Calculations on a (100) slab of Nb1 Si1 Y1 (space group P4/nmm) (9.9 Å thick film) with HSE06 hybrid DFT (remark: doubtful: it includes the strain energy of another functional's geometry) yield a γ_surf of 1.91 J m-2.

With HSE06 hybrid DFT, we obtain for the (001) surface of orthorhombic TlO4Cl (space group Pnma) (7.5 Å film) a γ_surf of 0.07 J m-2.

Calculations on a (100) slab of Co1 Ir2 Ni1 (space group I-4m2) (5.4 Å thick film) with HSEsol (remark: doubtful: it includes the strain energy of another functional's geometry) yield a γ_surf of 1.81 J m-2.

Calculations on a (110) slab of Ni7 Pt3 (space group Pmm2) (6.3 Å thick film) with PET-OMat-S (machine-learned potential) yield a γ_surf of 1.81 J m-2.